DFT results

According to rev-vdW-DF2//r2SCAN+rVV10, the reaction MoCl5 → MoCl4* + Cl* on bare Mo(110) surface (lateral cell area: 1.12 nm²) (remark: not checked against measurements) has an E(adsorbed products) − E(separated reactants) of -6.98 eV.
According to r2SCAN, Ir self-diffusion along the coherent interface of Ir(111) with Ru(0001) (CSL-type match of 1:1 surface cells, in-plane rotation 0°, Ru strain 0.5% and 0.5%) (remark: this method missed its lab check; an idealized interface) has a Q ∥ [$\bar{1}$01] (incl. any defect formation) of 4.28 eV and a Q ∥ [1$\bar{2}$1] (incl. any defect formation) of 4.28 eV.
According to transition-state theory on ωB97M-V//r2SCAN+rVV10, the reaction O-H* + Ru(EtCp)2 → O-Ru(EtCp)* + EtCpH (Ru(EtCp)2 = bis(ethylcyclopentadienyl)ruthenium) at a full inhibitor layer of (dimethylamino)trimethylsilane (bound by SiMe3(NMe2) + H* → SiC3H9* + C2H7N; 2.5 per nm²) on a-HfO$_{2}$ (6.7 OH/nm²) (surface cell area 1.19 nm², p = 10 Pa) (remark: not checked against measurements; an unconfirmed saddle; one patch of a glass that a learned potential made; with estimated vibrations) has a base-10 logarithm of the per-site net rate in s⁻¹ at 150 °C, assuming no competing reactions of -29.3, a base-10 logarithm of the per-site net rate in s⁻¹ at 250 °C, assuming no competing reactions of -24.1 and a base-10 logarithm of the per-site net rate in s⁻¹ at 350 °C, assuming no competing reactions of -20.5.
At the transition-state theory on r2SCAN+rVV10 level, the reaction Mo(CO)6 → Mo(CO)5* + CO* at a full inhibitor layer of 1,2,4-triazole (bound by triazole → C2H3N3*; 2.7 per nm²), less one molecule per cell, on bare W(110) (1.48 nm² cell, gas at 10 Pa) (remark: not checked against measurements; an unconfirmed saddle; the product can fall back, so it assumes a further step that takes 1 s; with estimated vibrations) shows a base-10 logarithm of the per-site net rate in s⁻¹ at 150 °C, assuming no competing reactions of -6.8, a base-10 logarithm of the per-site net rate in s⁻¹ at 250 °C, assuming no competing reactions of -5.5 and a base-10 logarithm of the per-site net rate in s⁻¹ at 350 °C, assuming no competing reactions of -4.6.